Computed values

1. Cu8O2SeS (space group F-43m): DFT-PBEsol electron effective mass 0.23 m_e